Relaxed structures from a DFT study of these cases:
- an N vacancy with added F near the interface of Si3N4 on the polar faces of GaN
- an N vacancy near the interface of Si3N4 on the polar faces of GaN

They can include metastable forms and reference structures, such as a clean host or a free molecule. Learned potentials proposed many of the starting structures, and made any amorphous part.

A periodic cell (Ga75H21N145Si50, charge +1), relaxed in r2SCAN:
291
Lattice="11.4786 0 0 -0.4415 11.4701 0 -0.2932 -0.2245 23.9293" pbc="T T T"
H 7.215 10.298 0.03
N 10.191 1.168 0.49
N -0.004 6.542 0.584
N 9.173 4.346 0.692
N 7.001 1.923 0.805
N 6.141 4.958 0.781
N 2.168 8.795 0.831
N 10.546 9.576 0.789
N 4.349 11.024 0.815
N 1.705 0.368 0.853
N 3.826 2.642 0.911
N 0.751 3.485 0.891
N 3.05 5.716 0.854
N 8.304 7.313 0.931
N 5.264 8.029 0.884
N 7.427 10.363 1.016
Ga 8.747 2.448 1.261
Ga 9.243 10.918 1.327
Ga 0.42 1.602 1.407
Ga 5.696 3.135 1.406
Ga 10.934 4.804 1.446
Ga 4.744 6.216 1.413
Ga 1.772 6.966 1.358
Ga 10.126 7.792 1.364
Ga 0.844 10.124 1.389
Ga 6.557 0.24 1.484
Ga 3.386 0.827 1.486
Ga 2.574 4.034 1.486
Ga 7.85 5.523 1.467
Ga 6.999 8.575 1.548
Ga 3.918 9.278 1.496
N 8.797 2.483 3.274
N 1.687 7.06 3.343
N 10.102 7.822 3.318
N 9.221 10.912 3.299
N 6.539 0.179 3.421
N 3.476 0.915 3.424
N 0.363 1.707 3.363
N 5.657 3.242 3.367
N 2.566 3.981 3.421
N 10.961 4.801 3.356
N 7.875 5.528 3.383
N 4.808 6.295 3.379
N 3.907 9.336 3.41
N 0.815 10.094 3.361
N 6.999 8.591 3.453
Ga 1.685 0.42 3.996
Ga 10.088 1.216 3.988
Ga 7.014 1.986 3.96
Ga 3.904 2.714 4.018
Ga 0.801 3.485 4.002
Ga 9.204 4.247 3.987
Ga 6.1 5.012 4.011
Ga 3.021 5.786 3.979
Ga -0.056 6.576 4.01
Ga 8.345 7.314 4.008
Ga 5.229 8.06 4.046
Ga 2.119 8.833 4.011
Ga 10.53 9.624 3.967
Ga 7.459 10.403 4
Ga 4.348 11.13 4.053
N 10.087 1.236 5.945
N 7.003 2.001 5.927
N 9.206 4.283 5.934
N 3.019 5.809 5.94
N 8.334 7.347 5.946
N 10.524 9.654 5.921
N 7.453 10.419 5.949
N 1.684 0.464 5.959
N 3.901 2.752 5.966
N 0.805 3.518 5.95
N 6.112 5.041 5.953
N -0.073 6.583 5.955
N 5.225 8.099 5.978
N 2.127 8.875 5.959
N 4.341 11.163 5.991
Ga 6.558 0.222 6.569
Ga 3.447 0.979 6.594
Ga 0.373 1.745 6.605
Ga 8.759 2.504 6.574
Ga 5.667 3.258 6.579
Ga 2.573 4.029 6.583
Ga 10.971 4.79 6.579
Ga 7.877 5.561 6.556
Ga 4.781 6.307 6.58
Ga 1.707 7.086 6.572
Ga 10.093 7.884 6.567
Ga 7.002 8.631 6.553
Ga 3.894 9.376 6.583
Ga 0.805 10.158 6.591
Ga 9.216 10.927 6.58
N 6.543 0.24 8.528
N 3.447 1.012 8.545
N 8.753 2.536 8.524
N 5.656 3.283 8.532
N 2.572 4.05 8.541
N 10.976 4.811 8.531
N 7.872 5.599 8.498
N 4.785 6.324 8.527
N 1.705 7.108 8.515
N 10.09 7.936 8.512
N 6.995 8.662 8.499
N 3.893 9.391 8.523
N 9.215 10.961 8.534
N 0.38 1.778 8.572
N 0.809 10.188 8.558
Ga 6.988 2.029 9.15
Ga 9.191 4.332 9.124
Ga 6.119 5.06 9.146
Ga -0.083 6.627 9.08
Ga 8.327 7.389 9.096
Ga 5.232 8.116 9.098
Ga 2.126 8.893 9.149
Ga 7.446 10.447 9.119
Ga 4.315 11.187 9.12
Ga 1.702 0.501 9.218
Ga 10.085 1.279 9.171
Ga 3.89 2.792 9.202
Ga 0.833 3.558 9.23
Ga 3.017 5.825 9.166
Ga 10.529 9.712 9.215
N -0.119 6.675 10.992
N 8.331 7.439 11.028
N 5.252 8.112 11.046
N 10.071 1.33 11.117
N 6.983 2.041 11.112
N 9.171 4.391 11.059
N 6.126 5.062 11.103
N 3.015 5.853 11.116
N 2.131 8.89 11.102
N 7.443 10.476 11.079
N 4.281 11.167 11.06
N 1.715 0.531 11.183
N 3.888 2.825 11.164
N 0.838 3.61 11.24
N 10.525 9.792 11.228
Ga 6.485 0.242 11.611
Ga 10.937 4.917 11.63
Ga 1.632 7.08 11.643
Ga 7.001 8.68 11.595
Ga 3.925 9.364 11.635
Ga 8.752 2.616 11.706
Ga 5.66 3.293 11.746
Ga 7.854 5.691 11.702
Ga 4.791 6.335 11.702
Ga 10.086 7.96 11.702
Ga 3.486 1.025 11.82
Ga 0.362 1.795 11.83
Ga 0.875 10.214 11.817
Ga 9.148 11.077 11.796
Ga 2.62 4.125 11.951
H 3.828 1.133 13.392
H 0.256 1.617 13.377
N 6.304 0.066 13.475
N 1.32 7.173 13.544
N 8.812 2.977 13.587
N 10.726 5.236 13.564
N 8.035 5.915 13.635
N 5.043 6.252 13.601
N 10 7.898 13.616
N 7.029 8.697 13.591
N 3.987 8.82 13.64
N 1.422 10.009 13.69
N 9.032 -0.045 13.838
N 5.643 3.214 13.834
N 3.03 4.377 13.84
H 6.628 3.453 14.017
H -0.073 4.58 13.986
Si 9.063 4.637 14.087
Si 2.213 8.516 14.052
H 4.123 9.748 14.069
Si -0.245 6.863 14.222
Si 8.416 7.545 14.178
Si 7.053 10.497 14.16
Si 5.408 7.764 14.291
Si 4.637 4.763 14.376
H 9.364 10.998 14.403
Si 5.743 1.39 14.483
H 0.613 2.814 14.47
Si 8.805 1.659 14.715
Si 0.857 10.72 15.092
N 0.635 3.558 15.174
Si 2.264 4.09 15.348
N 1.639 0.859 15.528
N 7.244 1.542 15.474
N 10.675 10.768 15.621
N 9.221 4.407 15.746
N 4.856 0.637 15.827
N 10.161 1.891 15.833
N 6.847 10.322 15.845
N 5.681 7.775 15.898
N 8.475 7.929 15.864
N 3.356 2.89 15.993
N -0.305 6.841 16.019
Si 10.642 3.527 16.121
N 4.749 5.014 16.144
Si -0.024 0.888 16.286
Si 3.188 1.252 16.272
Si 2.128 8.566 16.282
H 9.083 5.186 16.38
N 2.132 5.5 16.444
Si 6.971 8.667 16.444
Si 6.595 0.291 16.513
N 1.294 9.909 16.667
Si 3.715 6.22 16.93
Si 9.805 7.593 16.897
Si 4.45 3.556 17.127
Si 0.587 5.769 17.209
N 3.335 7.971 17.165
Si -0.326 10.209 17.209
H 6.556 2.627 17.298
N -0.369 4.212 17.592
N 5.681 2.535 17.816
H 6.772 6.075 17.78
N 10.399 8.905 17.905
N -0.017 0.319 17.974
N 2.825 1.195 17.951
N 9.361 6.413 18.068
N 7.234 8.932 18.108
N 7.149 0.341 18.176
H 2.44 0.332 18.303
N 3.384 3.888 18.424
N 4.147 6.341 18.595
N 0.592 6.681 18.688
H 8.741 1.978 18.803
Si 7.856 5.976 18.769
Si 3.678 7.953 18.873
Si 7.574 10.462 18.871
Si 2.669 2.497 19.049
Si 10.001 3.832 18.991
Si 6.009 1.306 19.134
N 9.695 2.148 19.109
N 8.264 4.379 19.287
Si 10.513 0.672 19.438
Si 10.523 6.418 19.371
N 9.174 10.658 19.487
Si 3.874 5.041 19.593
Si 6.594 8.291 19.582
Si 10.223 9.22 19.628
N 2.287 8.426 19.779
N 4.931 8.558 19.772
N 5.062 0.002 19.875
N 1.195 2.764 19.974
N 10.824 4.859 20.079
Si 1.539 6.94 20.194
N 7.393 6.911 20.198
N 3.743 2.189 20.334
N 5.381 4.539 20.296
N 9.882 7.702 20.298
N 6.857 9.882 20.322
Si 7.073 3.93 20.442
N 2.345 5.412 20.4
N 2.182 0.142 20.542
N 6.526 2.269 20.479
N 0.086 9.713 20.631
Si 0.938 4.366 20.662
Si 1.832 9.869 20.698
Si 5.013 9.994 20.742
Si 3.799 0.568 20.88
Si 5.003 3.008 21.004
Si 1.173 1.418 21.133
H -0.275 10.555 21.105
N 11.044 0.796 21.206
Si 8.665 7.325 21.455
H 0.179 8.093 21.614
N 0.642 7.187 21.703
N 3.327 9.964 21.669
Si 7.402 10.082 21.95
N 8.446 0.244 22.192
N 7.341 4.238 22.17
N 0.631 4.671 22.363
N 9.477 5.947 22.366
N 8.258 8.688 22.35
N 5.672 10.197 22.396
H 7.63 0.778 22.507
N 4.142 0.886 22.54
Si 9.853 1.173 22.549
H 5.441 6.05 22.536
N 1.682 2.197 22.595
N 10.091 2.921 22.552
N 4.579 3.491 22.576
Si -0.256 6.095 22.723
Si 8.939 4.305 22.845
Si 5.782 4.678 22.964
Si 4.177 10.797 23.013
Si 3.419 2.314 23.128
Si 0.345 3.213 23.112
H 1.925 8.564 23.74
H 10.173 9.332 23.697
H 7.975 7.237 23.848
H 5.004 7.846 23.794

A periodic cell (Ga75H21N145Si50, charge -1), relaxed in r2SCAN:
291
Lattice="11.4786 0 0 -0.4415 11.4701 0 -0.2932 -0.2245 23.9293" pbc="T T T"
H 7.188 10.376 0.06
N 10.196 1.216 0.49
N -0.014 6.582 0.572
N 9.154 4.38 0.679
N 7.006 1.964 0.831
N 6.122 5.001 0.767
N 2.182 8.853 0.812
N 10.558 9.616 0.792
N 1.715 0.422 0.885
N 3.819 2.719 0.887
N 0.748 3.535 0.859
N 3.044 5.771 0.862
N 8.302 7.352 0.934
N 5.271 8.08 0.887
N 4.392 11.099 0.863
N 7.452 10.41 1.045
Ga 8.757 2.484 1.251
Ga 1.765 7.026 1.327
Ga 9.261 10.963 1.327
Ga 0.424 1.657 1.392
Ga 5.687 3.178 1.39
Ga 10.926 4.843 1.419
Ga 7.838 5.557 1.45
Ga 4.741 6.267 1.403
Ga 10.127 7.829 1.355
Ga 0.859 10.17 1.376
Ga 6.581 0.281 1.52
Ga 3.412 0.889 1.456
Ga 2.565 4.083 1.469
Ga 7.007 8.625 1.545
Ga 3.93 9.344 1.481
N 8.807 2.506 3.279
N 10.963 4.827 3.341
N 1.688 7.092 3.33
N 10.106 7.847 3.315
N 9.239 10.937 3.311
N 3.489 0.95 3.416
N 0.368 1.74 3.361
N 5.66 3.269 3.365
N 2.566 4.01 3.414
N 7.877 5.551 3.375
N 4.813 6.324 3.376
N 3.915 9.365 3.408
N 0.825 10.119 3.359
N 6.557 0.207 3.455
N 7.007 8.616 3.458
Ga 1.697 0.448 3.975
Ga 10.101 1.24 3.991
Ga 7.023 2.017 3.962
Ga 3.906 2.742 4.013
Ga 0.804 3.513 3.997
Ga 9.21 4.271 3.978
Ga 6.102 5.037 4.005
Ga 3.022 5.815 3.963
Ga -0.05 6.599 3.999
Ga 8.351 7.335 4.003
Ga 5.235 8.088 4.041
Ga 2.129 8.858 4.003
Ga 10.544 9.645 3.967
Ga 7.477 10.425 4.006
Ga 4.353 11.159 4.049
N 7.014 2.01 5.933
N 9.217 4.288 5.93
N 6.12 5.049 5.95
N 3.026 5.817 5.932
N -0.064 6.587 5.949
N 8.347 7.35 5.946
N 10.538 9.653 5.925
N 1.696 0.467 5.951
N 10.101 1.238 5.953
N 3.907 2.759 5.967
N 0.813 3.524 5.951
N 5.236 8.106 5.976
N 2.137 8.879 5.954
N 7.468 10.422 5.959
N 4.35 11.17 5.992
Ga 6.568 0.225 6.57
Ga 3.455 0.981 6.6
Ga 0.39 1.744 6.608
Ga 8.772 2.508 6.575
Ga 5.674 3.264 6.577
Ga 2.581 4.037 6.584
Ga 10.981 4.796 6.581
Ga 7.887 5.564 6.554
Ga 4.787 6.313 6.577
Ga 1.714 7.091 6.571
Ga 10.106 7.885 6.578
Ga 7.013 8.632 6.555
Ga 3.902 9.381 6.584
Ga 0.819 10.161 6.594
Ga 9.233 10.924 6.588
N 6.557 0.222 8.53
N 8.771 2.519 8.525
N 5.667 3.27 8.527
N 2.581 4.039 8.543
N 10.99 4.798 8.534
N 7.885 5.583 8.496
N 4.792 6.311 8.524
N 1.714 7.094 8.511
N 10.107 7.917 8.527
N 7.009 8.643 8.499
N 3.902 9.376 8.519
N 9.238 10.935 8.542
N 3.457 0.992 8.553
N 0.402 1.753 8.579
N 0.826 10.167 8.557
Ga 6.999 2.013 9.148
Ga 9.206 4.317 9.13
Ga 6.129 5.047 9.145
Ga -0.062 6.609 9.109
Ga 8.34 7.37 9.108
Ga 5.241 8.104 9.103
Ga 7.463 10.427 9.123
Ga 4.327 11.163 9.137
Ga 1.718 0.463 9.248
Ga 10.103 1.254 9.171
Ga 3.901 2.775 9.203
Ga 0.843 3.536 9.236
Ga 3.022 5.817 9.177
Ga 2.14 8.871 9.168
Ga 10.558 9.69 9.245
N -0.093 6.638 11.021
N 8.34 7.401 11.037
N 5.264 8.088 11.038
N 10.089 1.28 11.11
N 6.995 2.014 11.103
N 9.187 4.358 11.06
N 6.14 5.034 11.096
N 3.02 5.831 11.12
N 2.152 8.84 11.102
N 7.466 10.44 11.078
N 4.3 11.123 11.073
N 1.734 0.454 11.214
N 3.901 2.791 11.156
N 0.841 3.559 11.237
N 10.568 9.746 11.259
Ga 6.506 0.209 11.61
Ga 7.008 8.646 11.605
Ga 8.775 2.573 11.695
Ga 5.67 3.267 11.745
Ga 10.954 4.878 11.659
Ga 7.868 5.65 11.72
Ga 4.804 6.313 11.697
Ga 1.648 7.062 11.727
Ga 10.096 7.918 11.727
Ga 3.926 9.316 11.69
Ga 3.504 0.985 11.835
Ga 0.382 1.734 11.836
Ga 9.179 11.023 11.799
Ga 2.62 4.092 11.934
Ga 0.939 10.125 11.938
H 3.804 1.096 13.39
H 0.272 1.513 13.372
N 6.372 0.07 13.473
N 8.877 2.896 13.563
N 10.737 5.186 13.586
N 5.058 6.227 13.584
N 1.33 7.11 13.625
N 9.983 7.847 13.625
N 4.036 8.748 13.637
N 7.031 8.655 13.592
N 8.049 5.84 13.654
N 5.659 3.209 13.825
N 2.989 4.354 13.8
N 1.609 9.831 13.77
N 8.652 11.326 13.841
H 6.628 3.502 14.01
H -0.066 4.525 14.014
Si 9.092 4.556 14.095
H 4.121 9.668 14.09
Si 8.401 7.492 14.192
Si 7.074 10.454 14.175
Si -0.255 6.829 14.269
Si 5.409 7.741 14.303
Si 2.338 8.312 14.299
Si 4.583 4.76 14.356
H 9.417 10.865 14.36
Si 5.839 1.412 14.485
H 0.576 2.659 14.452
Si 8.885 1.581 14.707
N 0.613 3.414 15.139
Si 1.332 10.584 15.237
Si 2.206 4.019 15.309
N 1.798 0.797 15.533
N 7.325 1.53 15.463
N 9.214 4.238 15.743
N 4.934 0.689 15.813
N 10.264 1.7 15.776
N -0.334 10.497 15.789
N 3.393 2.92 15.936
N 5.588 7.841 15.919
N 2.736 7.885 15.942
N 8.389 7.904 15.86
N 6.865 10.329 15.859
N -0.44 6.781 16.016
Si 10.655 3.371 16.133
N 4.599 5.123 16.077
Si 0.131 0.724 16.265
Si 3.288 1.295 16.273
H 9.097 5.011 16.391
N 1.944 5.359 16.39
Si 6.614 0.316 16.509
Si 6.909 8.672 16.467
Si 3.387 6.353 16.62
Si 9.734 7.598 16.874
Si 2.615 9.331 16.964
Si 4.401 3.67 17.091
Si 0.478 5.752 17.187
H 6.524 2.705 17.307
Si -0.224 10.175 17.468
N 11.043 4.16 17.587
N 5.626 2.639 17.783
H 6.695 6.138 17.82
N 2.874 1.286 17.929
N 10.198 8.934 17.872
N -0.097 0.373 17.981
N 9.306 6.412 18.05
N 7.112 8.954 18.137
N 1.351 9.909 18.051
N 7.037 0.392 18.176
H 2.518 0.406 18.271
N 3.768 6.639 18.295
N 3.336 3.976 18.392
N 0.541 6.729 18.658
Si 7.813 6.018 18.776
Si 3.64 8.266 18.875
Si 7.42 10.514 18.874
Si 9.935 3.858 18.977
Si 5.874 1.37 19.132
N 9.597 2.188 19.133
Si 2.68 2.556 19.055
H 8.607 2.086 19.331
N 8.207 4.425 19.287
Si 10.482 6.454 19.346
Si 10.421 0.705 19.404
Si 3.769 5.275 19.403
N 9.012 10.736 19.433
Si 6.537 8.299 19.641
Si 9.94 9.231 19.551
Si 1.404 9.967 19.814
N 5.059 0.011 19.892
N 1.185 2.817 19.95
N 2.295 8.481 19.957
N 4.901 8.474 19.959
N 10.78 4.895 20.052
N 5.27 4.689 20.168
N 7.354 6.919 20.229
Si 1.505 7.022 20.196
N 3.703 2.137 20.334
N 9.796 7.703 20.276
N 6.418 2.395 20.442
Si 6.972 4.033 20.404
N 2.304 5.5 20.352
N -0.171 9.785 20.383
N 6.826 9.887 20.364
N 2.117 0.118 20.457
Si 0.915 4.422 20.608
Si 4.868 3.139 20.91
Si 5.013 10.012 20.86
Si 3.752 0.397 20.965
H -0.409 10.55 21.02
Si 1.162 1.428 21.073
N 11.013 0.837 21.178
Si 8.636 7.333 21.464
H 0.157 8.18 21.609
N 0.565 7.247 21.687
N 3.501 10.171 21.728
Si 7.444 10.119 21.969
N 7.285 4.307 22.147
N 8.473 0.298 22.169
N 0.618 4.724 22.325
N 9.445 5.968 22.375
N 8.306 8.719 22.36
H 7.652 0.792 22.53
Si 9.867 1.225 22.513
N 10.067 2.971 22.542
N 4.499 3.621 22.51
H 5.427 6.133 22.543
N 5.81 10.267 22.529
N 4.141 0.976 22.584
N 1.651 2.219 22.56
Si -0.287 6.138 22.695
Si 8.896 4.338 22.819
Si 5.738 4.745 22.942
Si 3.399 2.388 23.087
Si 0.336 3.259 23.066
Si 4.289 10.913 23.05
H 1.951 8.66 23.719
H 10.174 9.366 23.701
H 5.012 7.908 23.797
H 7.977 7.285 23.851

A periodic cell (Ga75H21N145Si50, charge -1), relaxed in r2SCAN:
291
Lattice="11.4786 0 0 -0.4415 11.4701 0 -0.2932 -0.2245 23.9293" pbc="T T T"
H 7.22 10.271 0.021
N 10.162 1.175 0.477
N -0.02 6.551 0.593
N 9.149 4.356 0.674
N 6.978 1.934 0.802
N 6.121 4.97 0.774
N 2.143 8.802 0.822
N 10.524 9.583 0.788
N 4.295 11.034 0.761
N 1.675 0.381 0.853
N 3.81 2.668 0.863
N 0.725 3.492 0.883
N 3.031 5.729 0.862
N 8.286 7.321 0.931
N 5.246 8.04 0.881
N 7.402 10.367 1.009
Ga 8.731 2.451 1.238
Ga 9.22 10.928 1.318
Ga 6.515 0.239 1.433
Ga 3.365 0.85 1.447
Ga 0.388 1.613 1.395
Ga 5.672 3.147 1.387
Ga 10.912 4.812 1.435
Ga 4.726 6.227 1.409
Ga 1.751 6.976 1.358
Ga 10.111 7.796 1.363
Ga 0.825 10.134 1.381
Ga 2.553 4.039 1.468
Ga 7.834 5.528 1.459
Ga 6.981 8.58 1.547
Ga 3.896 9.295 1.475
N 8.789 2.484 3.264
N 1.678 7.063 3.345
N 10.093 7.824 3.318
N 9.211 10.913 3.297
N 6.524 0.177 3.39
N 3.467 0.922 3.398
N 0.351 1.71 3.36
N 5.644 3.246 3.356
N 2.556 3.981 3.41
N 10.951 4.803 3.352
N 7.867 5.53 3.38
N 4.8 6.298 3.377
N 3.897 9.341 3.395
N 0.806 10.095 3.357
N 6.99 8.592 3.453
Ga 7.003 1.982 3.94
Ga 1.679 0.423 3.987
Ga 10.079 1.216 3.988
Ga 3.893 2.714 4.013
Ga 0.792 3.486 4.002
Ga 9.196 4.245 3.985
Ga 6.091 5.014 4.009
Ga 3.012 5.785 3.976
Ga -0.064 6.577 4.013
Ga 8.339 7.316 4.012
Ga 5.218 8.065 4.044
Ga 2.112 8.836 4.011
Ga 10.522 9.625 3.971
Ga 7.446 10.409 3.993
Ga 4.337 11.136 4.04
N 10.092 1.227 5.947
N 7.006 1.994 5.913
N 9.211 4.278 5.932
N 3.021 5.804 5.938
N 8.341 7.344 5.949
N 10.53 9.645 5.926
N 7.455 10.416 5.944
N 1.689 0.455 5.954
N 3.9 2.745 5.963
N 0.807 3.512 5.953
N 6.114 5.039 5.95
N -0.069 6.579 5.958
N 5.227 8.097 5.976
N 2.13 8.87 5.956
N 4.342 11.159 5.98
Ga 6.559 0.216 6.573
Ga 3.449 0.969 6.607
Ga 0.382 1.734 6.615
Ga 8.762 2.497 6.574
Ga 5.67 3.252 6.576
Ga 2.576 4.025 6.594
Ga 10.977 4.788 6.592
Ga 7.882 5.557 6.561
Ga 4.782 6.305 6.588
Ga 1.71 7.082 6.584
Ga 10.102 7.878 6.591
Ga 7.004 8.627 6.56
Ga 3.895 9.374 6.593
Ga 0.811 10.15 6.608
Ga 9.222 10.916 6.591
N 6.556 0.227 8.528
N 8.771 2.525 8.519
N 5.669 3.273 8.523
N 2.585 4.042 8.548
N 10.995 4.806 8.541
N 7.888 5.591 8.498
N 4.794 6.319 8.531
N 1.721 7.1 8.52
N 10.114 7.922 8.536
N 7.01 8.651 8.501
N 3.903 9.381 8.525
N 9.239 10.939 8.542
N 3.457 0.992 8.556
N 0.402 1.755 8.581
N 0.828 10.166 8.569
Ga 9.209 4.324 9.135
Ga -0.052 6.619 9.131
Ga 8.346 7.38 9.116
Ga 5.244 8.113 9.12
Ga 7.465 10.435 9.135
Ga 10.101 1.261 9.18
Ga 7.002 2.019 9.153
Ga 3.904 2.776 9.21
Ga 0.846 3.54 9.246
Ga 6.132 5.052 9.15
Ga 3.024 5.822 9.194
Ga 2.146 8.874 9.194
Ga 4.329 11.167 9.151
Ga 1.718 0.465 9.262
Ga 10.559 9.699 9.266
N -0.062 6.664 11.044
N 8.36 7.427 11.04
N 10.091 1.306 11.113
N 7.007 2.036 11.102
N 9.199 4.383 11.061
N 6.15 5.053 11.096
N 3.03 5.845 11.133
N 5.278 8.11 11.054
N 2.174 8.853 11.129
N 7.476 10.464 11.083
N 4.308 11.14 11.082
N 1.735 0.465 11.224
N 3.91 2.802 11.158
N 0.852 3.575 11.24
N 10.578 9.77 11.279
Ga 6.514 0.232 11.621
Ga 7.027 8.67 11.621
Ga 8.782 2.602 11.709
Ga 5.679 3.285 11.746
Ga 10.968 4.9 11.666
Ga 7.877 5.678 11.72
Ga 4.814 6.332 11.705
Ga 10.118 7.938 11.748
Ga 3.945 9.339 11.732
Ga 0.385 1.752 11.843
Ga 1.678 7.081 11.784
Ga 9.185 11.055 11.833
Ga 3.505 1 11.851
Ga 2.634 4.102 11.948
Ga 0.962 10.132 11.964
H 3.753 1.104 13.402
H 0.248 1.555 13.378
N 6.375 0.109 13.48
N 8.869 2.958 13.576
N 10.756 5.217 13.585
N 8.063 5.894 13.643
N 5.068 6.255 13.586
N 10.031 7.868 13.649
N 7.074 8.697 13.599
N 1.388 7.119 13.692
N 4.052 8.797 13.677
N 9.088 -0.065 13.836
N 5.684 3.243 13.812
N 3.014 4.364 13.808
N 1.573 9.826 13.828
H 6.654 3.54 13.984
H -0.054 4.546 14.015
Si 9.101 4.617 14.096
Si 8.437 7.533 14.202
H 4.146 9.708 14.151
Si 7.099 10.502 14.172
Si -0.209 6.842 14.296
Si 5.425 7.758 14.321
Si 4.606 4.782 14.356
Si 2.371 8.33 14.416
H 9.428 10.98 14.42
Si 5.866 1.461 14.496
H 0.572 2.707 14.48
Si 8.878 1.643 14.716
N 0.618 3.479 15.147
Si 0.916 10.606 15.141
Si 2.237 4.024 15.322
N 1.682 0.787 15.498
N 7.338 1.558 15.485
N 10.685 10.741 15.562
N 4.968 0.754 15.803
N 10.198 1.853 15.846
N 9.222 4.356 15.754
N 3.372 2.842 15.918
N 5.689 7.779 15.922
N 8.456 7.908 15.884
N 6.89 10.331 15.855
N -0.387 6.771 16.045
N 2.891 7.932 16.032
Si 10.658 3.491 16.142
N 4.622 5.086 16.081
Si 0.028 0.834 16.247
Si 3.243 1.18 16.247
H 9.101 5.145 16.375
N 2.006 5.386 16.399
Si 6.62 0.306 16.501
Si 6.96 8.671 16.462
Si 3.448 6.396 16.645
N 1.203 9.74 16.603
Si 9.79 7.565 16.897
Si 4.404 3.607 17.04
Si 2.863 9.583 17.043
Si -0.331 10.134 17.148
H 6.52 2.663 17.222
Si 0.563 5.786 17.22
N 11.091 4.213 17.609
N 5.667 2.629 17.782
H 6.793 6.131 17.797
N -0.029 0.269 17.941
N 2.79 1.258 17.917
N 10.302 8.901 17.873
N 9.397 6.43 18.121
N 7.143 8.937 18.136
N 7.152 0.389 18.173
H 2.311 0.437 18.252
N 3.344 3.937 18.332
N 3.796 6.603 18.352
N 0.657 6.717 18.747
H 8.747 1.983 18.765
Si 7.889 6.013 18.776
N 2.619 9.364 18.846
Si 7.533 10.475 18.869
Si 2.621 2.562 19.001
Si 9.997 3.849 18.988
Si 5.998 1.388 19.094
N 9.69 2.154 19.105
N 8.261 4.404 19.273
Si 10.505 0.658 19.386
Si 3.8 5.181 19.378
Si 10.579 6.467 19.415
Si 3.432 7.96 19.375
N 9.141 10.657 19.485
Si 6.537 8.276 19.627
Si 10.215 9.233 19.559
N 5.083 0.082 19.869
N 1.121 2.772 19.926
N 10.807 4.882 20.09
N 4.909 8.4 20.051
N 5.327 4.706 20.154
N 7.426 6.931 20.209
N 3.699 2.295 20.296
Si 1.697 6.842 20.288
N 9.917 7.756 20.35
N 6.797 9.905 20.309
Si 1.898 10.076 20.258
N 6.448 2.398 20.44
Si 7.035 4.024 20.389
N 2.366 5.26 20.418
N 0.204 9.707 20.375
N 2.17 0.293 20.451
Si 0.91 4.346 20.647
Si 4.964 10.017 20.717
Si 3.795 0.674 20.816
Si 4.926 3.191 20.893
H -0.137 10.406 21.05
Si 1.127 1.459 21.096
N 11.022 0.78 21.197
Si 8.661 7.373 21.453
N 3.259 10.004 21.495
H 0.323 8.121 21.595
N 0.71 7.19 21.742
Si 7.331 10.109 21.936
N 7.308 4.308 22.141
N 8.394 0.27 22.178
N 0.602 4.687 22.361
N 9.468 5.986 22.376
N 8.203 8.724 22.355
N 5.601 10.225 22.387
H 7.584 0.821 22.479
N 4.079 0.907 22.502
Si 9.826 1.178 22.501
N 10.057 2.932 22.538
N 4.553 3.556 22.517
H 5.415 6.091 22.546
N 1.648 2.23 22.567
Si -0.261 6.12 22.716
Si 8.913 4.338 22.815
Si 4.08 10.801 22.933
Si 5.761 4.714 22.953
Si 3.398 2.358 23.067
Si 0.313 3.228 23.097
H 1.888 8.565 23.729
H 10.143 9.338 23.696
H 7.958 7.246 23.848
H 4.996 7.857 23.79
